Task: estimate the PBEsol result for Sn₃GeC₄ (space group Cm, monoclinic) (remark: doubtful: it relaxed to a cell whose proportions differ from the given one's by over 8%).
Answer: mean atomic volume 21 Å³ per atom

Task: estimate the mBEEF result for Ta substituting for vanadium (6-fold site) in V₄C₃Si (space group P6₃/mmc, hexagonal) (12.5% Ta).
Answer: DOS near EF (about ±0.4 eV) 0.597 states/eV per atom